Zn₆S₅Se in C222, orthorhombic, neutral missing S atom (site 2 of 3), 24-atom cell, μi = μi(pure element) / MS-B86bl (remark: doubtful: it includes the strain energy of another functional's geometry) / formation energy 3.50 eV
Ga₂AlP₃ in Cc, monoclinic, neutral missing Al atom, 48-atom cell, μi = μi(pure element) / DFT (LDA) (remark: doubtful: it includes the strain energy of another functional's geometry) / formation energy 5.08 eV